formula  case  functional  remark  result
bare Ti(0001) surface  ordered monolayer of the amine C10H6F17N (R-NH2 → RNH2*, R = 1H,1H,2H,2H-perfluorodecyl)  rev-vdW-DF2  not checked against measurements; r2SCAN+rVV10's magnetism here may be an artefact; a small difference, which magnifies errors; at one density or more, without spin, though the layer may be magnetic  incremental reaction energy per added molecule (2.25 → 2.69 nm⁻², negative if exothermic) -2.0 eV; incremental reaction energy per added molecule (2.69 → 3.37 nm⁻², negative if exothermic) -1.7 eV
bare rutile SnO₂(110)  ordered monolayer of the sulfonic acid C4H10O3S (R-SO3H → RSO3* + H*, R = butyl, H* on a surface anion)  optB88-vdW on rev-vdW-DF2 geometries  not checked against measurements; sensitive to the slab's thickness; a small difference, which magnifies errors  incremental reaction energy per added molecule (2.33 → 3.11 nm⁻², negative if exothermic) -2.1 eV
bare Ir(111) surface  ordered monolayer of C6H6O (R-OH → RO* + ½ H2, R = phenyl)  rev-vdW-DF2  not checked against measurements; a thicker slab probably binds a little more strongly; a small difference, which magnifies errors; at one density or more, a ring has leant over, and binds through its carbons  incremental reaction energy per added molecule (3.93 → 4.49 nm⁻², negative if exothermic) 4.2 eV
uncovered β-Ga₂O₃ (010) surface  ordered monolayer of the phosphonic acid C18H39O3P (R-PO(OH)2 → RPO3H* + H*, R = octadecyl, H* on a surface anion)  rev-vdW-DF2  not checked against measurements; the uncoated surface has a lower, rebuilt form; a small difference, which magnifies errors; at one density or more, protons moved, so the layer isn't quite the equation's product; at one density or more, includes a rearrangement of the surface  incremental reaction energy per added molecule (1.46 → 2.91 nm⁻², negative if exothermic) -4.8 eV; incremental reaction energy per added molecule (2.91 → 4.37 nm⁻², negative if exothermic) -3.7 eV
bare Al(111) surface  ordered monolayer of the thiol C12H26S (R-SH → RS* + ½ H2, R = dodecyl)  r2SCAN+rVV10 on rev-vdW-DF2 geometries  not checked against measurements; a thicker slab binds a little more weakly; a small difference, which magnifies errors  incremental reaction energy per added molecule (3.63 → 4.15 nm⁻², negative if exothermic) -1.9 eV; incremental reaction energy per added molecule (4.15 → 4.84 nm⁻², negative if exothermic) -1.6 eV
adsorbate-free monoclinic ZrO₂(001) surface  ordered monolayer of the alcohol C4H10O (R-OH → RO* + H*, R = butyl, H* on a surface anion)  r2SCAN+rVV10 on rev-vdW-DF2 geometries  not checked against measurements; the surface may rebuild to a lower form; a small difference, which magnifies errors  incremental reaction energy per added molecule (2.48 → 3.73 nm⁻², negative if exothermic) -2.3 eV
clean (110) facet of NiAl  ordered monolayer of the phosphonic acid C8H19O3P (R-PO(OH)2 → RPO3H* + ½ H2, R = octyl)  BEEF-vdW on rev-vdW-DF2 geometries  not checked against measurements; a small difference, which magnifies errors  incremental reaction energy per added molecule (3.46 → 4.33 nm⁻², negative if exothermic) -2.9 eV
bare Pt(111) surface  ordered monolayer of the alkyne C10H18 (R-C≡CH → RCC* + ½ H2, R = octyl)  rev-vdW-DF2  not checked against measurements; a small difference, which magnifies errors  incremental reaction energy per added molecule (3.75 → 4.28 nm⁻², negative if exothermic) -1.2 eV; incremental reaction energy per added molecule (4.28 → 5.00 nm⁻², negative if exothermic) -2.0 eV
(111)-oriented germanium passivated with one hydrogen atom on each topmost atom  ordered monolayer of the alkene C20H40 (Ge-H* + R-CH=CH2 → Ge-CH2CH2R*, R = octadecyl)  rev-vdW-DF2  not checked against measurements; a small difference, which magnifies errors  incremental reaction energy per added molecule (3.61 → 4.81 nm⁻², negative if exothermic) -3.0 eV
bare β-Mo2N(001)  ordered monolayer of the carboxylic acid C19H38O2 (R-COOH → RCOO* + ½ H2, R = octadecyl)  rev-vdW-DF2  not checked against measurements; r2SCAN+rVV10's magnetism here may be an artefact; the uncoated surface has a lower, rebuilt form; a small difference, which magnifies errors  incremental reaction energy per added molecule (3.69 → 5.54 nm⁻², negative if exothermic) -3.9 eV
clean (101̄0) facet of GaN  ordered monolayer of the amine C8H19N (R-NH2 → RNH2*, R = octyl)  optB88-vdW on rev-vdW-DF2 geometries  not checked against measurements; a small difference, which magnifies errors; at one density or more, protons moved, so the layer isn't quite the equation's product  incremental reaction energy per added molecule (2.43 → 3.04 nm⁻², negative if exothermic) -4.1 eV; incremental reaction energy per added molecule (3.04 → 4.06 nm⁻², negative if exothermic) -2.2 eV
bare Au(111) surface  ordered monolayer of the carboxylic acid C13H23F3O2 (R-COOH → RCOO* + ½ H2, R = 12,12,12-trifluorododecyl)  r2SCAN+rVV10 on rev-vdW-DF2 geometries  not checked against measurements; without the herringbone reconstruction; a small difference, which magnifies errors  incremental reaction energy per added molecule (3.43 → 3.92 nm⁻², negative if exothermic) -0.7 eV; incremental reaction energy per added molecule (3.92 → 4.58 nm⁻², negative if exothermic) -1.3 eV
bare Re(0001) surface  ordered monolayer of the carboxylic acid C13H26O2 (R-COOH → RCOO* + ½ H2, R = dodecyl)  BEEF-vdW on rev-vdW-DF2 geometries  not checked against measurements; a small difference, which magnifies errors  incremental reaction energy per added molecule (3.81 → 4.36 nm⁻², negative if exothermic) -2.0 eV; incremental reaction energy per added molecule (4.36 → 5.08 nm⁻², negative if exothermic) -0.7 eV
clean (100) facet of ZrN  ordered monolayer of the amine C4H11N (R-NH2 → RNH2*, R = butyl)  rev-vdW-DF2  not checked against measurements; a small difference, which magnifies errors  incremental reaction energy per added molecule (3.18 → 3.82 nm⁻², negative if exothermic) -0.8 eV; incremental reaction energy per added molecule (3.82 → 4.77 nm⁻², negative if exothermic) -1.0 eV
bare rutile TiO₂(110)  ordered monolayer of the sulfonic acid C10H5F17O3S (R-SO3H → RSO3* + H*, R = 1H,1H,2H,2H-perfluorodecyl, H* on a surface anion)  r2SCAN+rVV10 on rev-vdW-DF2 geometries  not checked against measurements; sensitive to the slab's thickness; a small difference, which magnifies errors  incremental reaction energy per added molecule (2.09 → 2.61 nm⁻², negative if exothermic) -3.1 eV; incremental reaction energy per added molecule (2.61 → 3.49 nm⁻², negative if exothermic) -1.4 eV
bare Cu(100) surface  ordered monolayer of the phosphonic acid C2H7O3P (R-PO(OH)2 → RPO3H* + ½ H2, R = ethyl)  optB88-vdW on rev-vdW-DF2 geometries  not checked against measurements; a small difference, which magnifies errors  incremental reaction energy per added molecule (3.94 → 4.51 nm⁻², negative if exothermic) -2.6 eV